Calculated properties

HSE06 run on H interstitial at the SiO2/Si0.5Ge0.5(001) interface (Si0.5Ge0.5 strained to Si), 8.4 Å into Si0.5Ge0.5 from interface 1, bonded to 1 Ge + 1 Si at charge +1 and to 1 Si at charge -1 (remark: one site in one model; a metastable level; this method missed its lab check) finished: energy of the +1/0 transition level relative to the valence-band edge of Si0.5Ge0.5 = 0.52 eV, trap depth below the Si0.5Ge0.5 conduction band edge, +1/0 transition = 0.22 eV, (+1/0) charge transition level above the VBM of amorphous SiO2 = 4.49 eV, Ec − E(+1/0), amorphous SiO2 = 2.99 eV
HSE06 run on Si₂Ge≡Si• defect at a HfO2/SiO2 dielectric on Si0.5Ge0.5(001) pseudomorphic to Si, Si0.5Ge0.5 side, 0.6 Å from interface 1, i.e. the upper (001) face of Si0.5Ge0.5 meeting SiO2 (remark: one site in one model; one charge is only metastable; this method failed its lab check on Si and SiC) finished: energy of the +1/0 transition level relative to the valence-band edge of Si0.5Ge0.5 = -0.21 eV, trap depth below the Si0.5Ge0.5 conduction band edge, +1/0 transition = 0.95 eV, (+1/0) charge transition level above the VBM of amorphous SiO2 = 4.28 eV, Ec − E(+1/0), amorphous SiO2 = 3.19 eV, (+1/0) charge transition level above the VBM of amorphous HfO2 = 3.50 eV, Ec − E(+1/0), amorphous HfO2 = 2.06 eV
TASK run on interstitial H near the Si0.5Ge0.5/Si(001) interface, with the Si0.5Ge0.5 pseudomorphic, 7.4 Å into Si0.5Ge0.5 from interface 1, bonded to 1 Ge + 1 Si at charge +1 and to 1 Si at charge -1 (remark: one site in one model; the same calculation in HSE06 missed its lab check) finished: energy of the +1/-1 transition level relative to the valence-band edge of Si0.5Ge0.5 = 0.12 eV